Simulation summary

At the HSE level, interstitial Cr in wurtzite BeO (P63mc) (with the pure elements as reservoirs) (remark: a lower state may be missing; the guest may have taken a host atom's site; a hybrid suits this metal reservoir poorly; not checked against measurements) shows a formation energy with Fermi level at valence band top (charge -1) of 18.48 eV and a formation energy with Fermi level at valence band top (charge -2) of 26.56 eV.

At the r2SCAN with HSE06 band edges level, a gallium substitutional on zinc (GaZn) in ordered Mg$_{0.5}$Zn$_{0.5}$O (Pmc2$_{1}$) (ordered phase of the alloy, optimal growth conditions for incorporation, chemical potentials of -0.48 eV (Ga) and 0 eV (Zn) relative to their elemental references) (remark: the host itself is unstable; the chemical potentials are unsure; not checked against measurements) shows a formation energy with Fermi level at valence band top (charge +1) of -3.12 eV and a formation energy with Fermi level in mid gap of -1.19 eV.

According to r2SCAN+rVV10 with HSE06 band edges, an iodine substitutional on sulfur (IS) in CdI2-type hafnium disulfide (under the most favourable growth conditions for the dopant, Δμ_I = -1.06 eV and Δμ_S = -1.85 eV relative to the elemental phases) (remark: not converged with the cell's size; not checked against measurements) has a formation energy with Fermi level at valence band top (charge +1) of -1.05 eV and a formation energy with Fermi level in mid gap of -0.12 eV.

At the r2SCAN with HSE06 band edges level, a niobium substitutional on indium (NbIn) in ordered In$_{0.5}$Al$_{0.5}$P (P$\bar{4}$m2) (under the most favourable growth conditions for the dopant, Δμ_Nb = -1.45 eV and Δμ_In = 0 eV relative to the elemental phases) (remark: the defect may not keep this charge in a larger cell; not checked against measurements) shows a formation energy with Fermi level at valence band top (charge -2) of 7.57 eV.

According to r2SCAN with HSE06 band edges, an antimony substitutional on zinc (SbZn) in ordered ZnSe$_{0.25}$S$_{0.75}$ (P$\bar{4}$3m) (ordered phase of the alloy, optimal growth conditions for incorporation, chemical potentials of 0 eV (Sb) and -1.23 eV (Zn) relative to their elemental references) (remark: not checked against measurements) has a formation energy with Fermi level at valence band top (charge +2) of -0.02 eV, a formation energy with Fermi level at valence band top (charge +1) of 0.35 eV, a formation energy with Fermi level at valence band top (charge 0) of 2.42 eV, a formation energy with Fermi level at valence band top (charge -1) of 5.13 eV, a formation energy with Fermi level at valence band top (charge -2) of 8.42 eV and a formation energy with Fermi level at valence band top (charge -3) of 11.95 eV.

At the r2SCAN with HSE06 band edges level, a phosphorus substitutional on oxygen (PO) in rutile titanium dioxide (P4$_{2}$/mnm) (under the most favourable growth conditions for the dopant, Δμ_P = -0.02 eV and Δμ_O = -3.67 eV relative to the elemental phases) (remark: not checked against measurements) shows a formation energy with Fermi level at valence band top (charge +1) of 0.27 eV.